DFT results

NbW₄AlN₆ (space group P3m1, #156), molybdenum dopant on a tungsten site (site 4 of 4), 25% Mo-doped | optB88-vdW | near-Fermi-level density of states (DOS, window half-width ≈ 0.4 eV) 0.619 states/eV per atom
Ta₃Nb₄Rh (110) (space group P4/mmm, #123), 9.2 Å thick | HSE06 | calculated band gap E_g 0.00 eV